Simulation summary

r²SCAN ΔSCF on r²SCAN+rVV10 geometries predicts that a C atom (bonded to H and 3 F) of intact adsorbed CHF3 on bare m-HfO₂(001) surface (surface coverage 0.95 nm⁻²) (remark: not checked against measurements; the surface is metastable, as it has a lower form; a bond of the surface opens; less sure, as electrons probably drifted into a level that the hole pulls down) has a shift in carbon 1s binding energy from that of carbon bonded to H and 3 F in CHF₃ vapour of 0.05 eV and a final-state relaxation contribution to the C 1s core-level binding-energy shift vs. gaseous CHF₃ (C bonded to H and 3 F) of -1.67 eV.

rev-vdW-DF2 gives the reaction Ru(cymene)(chd)* → Ru(chd)* + cymene* on Ru(10-15) precovered with 11.8 H per nm² (1.69 nm² cell, chd: 1,3-cyclohexadiene, cymene: p-cymene) (remark: this method missed its lab check on clean surfaces' barriers; an adsorbate's ring lies on the surface, and has nearly left its metal; an adsorbed state may be short-lived; it may split as it lands; the barrier may be far too high, as the path may not begin at the reactant's lowest pose; the barrier may be far too high, as the top wasn't joined to the reactant; no saddle, as the path falls straight to the products) an Ea along the proposed path (from the adsorbed reactant) of 0.45 eV.

rev-vdW-DF2 predicts that the band of the Si-O stretch of OH bonded to Si (mixed with the motion of the slab's own bonds; bend of OH bonded to Si; 7 modes per cell) at the reacting site before the step Hf-O-H* + ZrCl4 → Hf-O-ZrCl3* + HCl (earlier: HfCl4 binds at O-H and loses Cl as HCl, then H2O replaces the grafted group's Cl with OH, releasing HCl (three times)) on α-cristobalite SiO₂(101) slab bearing 4.9 single silanols (≡Si-OH) per square nanometer of surface (cell area 1.6 nm²) (remark: such values missed their lab check in r2SCAN+rVV10) has a harmonic band position averaged over modes with intensities as weights of 914 1/cm.

HSE06 ΔSCF gives an Al atom (bonded to 4 O at 1.76 to 1.81 Å; 2.3 Å from the defect's centre; 4.7 Å into the amorphous Al2O3 from the interface at the Ga face (0001) of GaN) at interstitial H (charge +1; 2.6 Å into the amorphous Al2O3 from the interface at the Ga face (0001) of GaN) in a stack of Al₂O₃/GaN(0001) (remark: atoms' shifts narrowly missed their lab check; one small model of the interface; the glass has partly ordered; the frozen core made Al's shifts 12% off in test molecules) an aluminum 2p binding energy minus its average over the interior of the amorphous Al₂O₃ lacking the defect of 0.69 eV.

hybrid DFT (HSE06) gives an N vacancy near the interface of Si₃N₄ on the polar faces of GaN (amorphous Si₃N₄ on GaN(0001̄) (N face), interface no. 2, 3.7 Å from the interface into the Si₃N₄, site with 3 Si nearest neighbours) (remark: one site in one model; includes a wider rearrangement of the stack; not converged with the cell's size; this method missed its lab check; includes rebonding) a ΔQ (+3/+2) of 5.9 amu^½ Å.

optB86b-vdW on r²SCAN geometries predicts that vacancy-assisted La migration in NbC (Fm3̄m) (substitutional on the Nb site, paired with V_Nb) (remark: not checked against measurements; an upper bound; activation energies built on it missed their lab check) has a migration barrier in all three dimensions of 4.44 eV and an energy of the highest solute–vacancy exchange transition state above the lowest-energy solute–vacancy pair of 3.51 eV.

ωB97M-V//ωB97X-D3(BJ) gives the product-side complex in the gas-phase protolytic ligand exchange Nb(CH₃O)₅ + HI → Nb(CH₃O)₄I + CH₃OH (calculated as a singlet) (remark: not checked against measurements) an enthalpy relative to the separated reactants at 298 K of -96.9 kJ mol⁻¹.

ωB97M-V/SMD//B3LYP-D4 predicts that the aqueous SiF₃-OSiH₃ + H₃PO₄ reaction (Si–O cleavage, SiO₂ cluster model) (with 1 more explicit water and 1 M etchant, adduct-forming associative path) (remark: this method missed its lab check) has a free energy of the adduct INT4 relative to the isolated reactants at 25 °C of 42.2 kJ mol⁻¹, a free energy of TS5 (Si-O bond breaking) at 25 °C with respect to the separated reactants of 54.4 kJ mol⁻¹ and a G_rel of the product complex (25 °C, reference: infinitely separated reactants) of 39.2 kJ mol⁻¹.

ωB97M-V/C-PCM//B3LYP-D4 predicts that the oxidation of the Si–Si bond in the silicon cluster model SiH₂(SiH₃)-SiH₃ by HO₂⁻ in aqueous solution (1 further explicit water, etchant at 1 mol/L, an alternative to the lowest path found, multistep oxidation) (remark: this method missed its lab check; with so few waters the barrier may be far off) has an activation free energy at 25 °C (largest rise from the reactants or any earlier minimum) of 36.1 kJ mol⁻¹.

r²SCAN ΔSCF on HSE06 geometries gives an O atom (bonded to 3 Hf at 2.03 to 2.14 Å; 2.8 Å from the defect's centre; 7.2 Å into the amorphous HfO2 from the interface) at an O vacancy (charge 0; 6.6 Å into the amorphous HfO2 from the interface) in a stack of HfO₂ film on the Si(001) substrate (remark: atoms' shifts narrowly missed their lab check; one small model of the interface) an O 1s core-level shift (CLS) referenced to the same atom in the defect-free cell of -0.06 eV.

hybrid DFT (HSE06) gives an Al–F defect pair (Al_Si–F_O) in zircon-type ZrSiO₄ (lowest-energy configuration for each charge state) (remark: the supercell may bias an open shell's anisotropy; not checked against measurements) a (0/-1) charge transition level above the VBM at -1.5% hydrostatic volume change of 6.267 eV, a (0/-1) charge transition level above the VBM at +1.5% hydrostatic volume change of 6.049 eV, a CTL (0/-1) referenced to the valence band edge, -2% in-plane biaxial strain on (001) of 6.364 eV, a CTL (0/-1) referenced to the valence band edge, +2% in-plane biaxial strain on (001) of 5.956 eV, a (0/-1) charge transition level above the VBM at -1% strain under uniaxial stress along [100], most favorable defect orientation of 6.218 eV and a (0/-1) charge transition level above the VBM at +1% strain under uniaxial stress along [100], most favorable defect orientation of 6.121 eV.

hybrid DFT (HSE06) predicts that H-containing N_Si complex near the SiO₂/Si(001) interface (model no. 2) (in the amorphous SiO₂, 0.8 Å away from interface 1) (remark: one site in one model; includes a wider rearrangement of the stack; its rebonding leaves an atom further out short of a bond; its depth differs with its charge; not checked against measurements) has an energy released on binding a free H atom, with the defect in charge state +1 both before and after of 2.16 eV, a BE relative to gas-phase atomic H (EF − EV = 0 in Si, positive = favorable binding) of 3.33 eV and a binding energy Eb with respect to a free H atom (EF at Si mid-gap, Eb > 0 if bound) of 3.89 eV.

harmonic transition-state theory on r²SCAN+rVV10//rev-vdW-DF2 predicts that decomposition of adsorbed CHCHC to adsorbed CHC and adsorbed CH on the Ir(100) surface (remark: the same calculation in rev-vdW-DF2 missed its lab check on barriers) has a lg(k_fwd/s⁻¹) at 200 °C of 3.4, a lg(k_fwd/s⁻¹) at 300 °C of 5.1, a lg(k_fwd/s⁻¹) at 400 °C of 6.3 and a base-10 logarithm of the per-site reverse rate constant in s⁻¹ at 300 °C and unit coverages of -3.9.

r²SCAN+rVV10 gives one Ar atom in amorphous SnO2 (at one cell's bottleneck, centred 1.53 Å from the nearest atom of the undisturbed glass, closest contact Ar to O 2.51 Å) (remark: not checked against measurements; a learned potential made the glass; bonds of the glass change; what the saddle joins is unconfirmed; a lower path may be missing; the top is approximate, as no saddle converged) an ETS − E_gas for permeation (TS: highest point of the easiest path through the glass, gas: free-gas reference state) of 5.36 eV, a diffusion activation energy ED (maximum along the most favourable pathway through the glass, measured from the most stable site) of 3.22 eV and a zero-point energy correction to the permeation barrier of 0.03 eV.

RPBE//r²SCAN+rVV10 gives the reaction F* + H* → HF(g) (recombinative desorption) at facing atoms of two dimer rows (Si-F and Si-H) on clean Si(001)-(2×1) apart from the reaction site (2.36 nm² surface cell) (remark: not checked against measurements; a state with two lone dangling bonds may have a lower, spin-polarized form) a reaction energy ΔEr to the isolated products of 2.14 eV, a reaction energy to the adsorbed products, before desorption of 2.02 eV and an E_des (product) of 0.13 eV.

HSE06 on r²SCAN geometries predicts that a Ga atom (bonded to 4 O; 2.68 Å from the defect) at an O vacancy holding two H (charge +2; as one H on metal and a hydroxyl; the missing O was bonded to 1 Ga and 3 Zn; nearest metals Zn at 1.9 Å, Zn at 2.0 Å, Zn at 2.3 Å, Ga at 3.1 Å and Zn at 3.4 Å) in amorphous In-Ga-Zn-O (In:Ga:Zn = 2:1:3) (remark: such values missed their lab check; a learned potential made the glass) has a C_Q (e²qQ/h) of ⁷¹Ga of 12.0 MHz.